substitutional Mn (on Si) at the (101) twin interface in Strukturbericht C54 TiSi2, areal solute density 2.49 atoms/nm², lattice parameters ordered a < b < c / DFT (PBEsol) / Mn dopant magnetic moment 2.57 μ_B
Mn at the Σ5(001) twist GB in fcc Ir, dopant on Ir site, 1.35 dopant atoms/nm² / DFT (PBEsol) / Mn dopant magnetic moment 3.26 μ_B
Mn at the Σ9 (221)[1-10] symmetric tilt boundary in face-centred cubic Rh, dopant on Rh site, 2.31 dopant atoms/nm² / DFT-LDA / Mn dopant magnetic moment 2.88 μ_B
Mn substituting for Cu at the Σ5 (310)[001] symmetric tilt grain boundary in θ-CuAl2, boundary loaded with 2.2 solute atoms per nm² / r2SCAN meta-GGA (remark: may include another fault beside the boundary; the solute's site lies off the boundary plane; the functionals differ on the solute's moment) / Mn dopant magnetic moment 2.51 μ_B
Mn_Al at the Σ11 (113)[1-10] STGB in L1₂ Al3Sc, boundary loaded with 0.9 solute atoms per nm² / DFT-LDA / Mn dopant magnetic moment 3.00 μ_B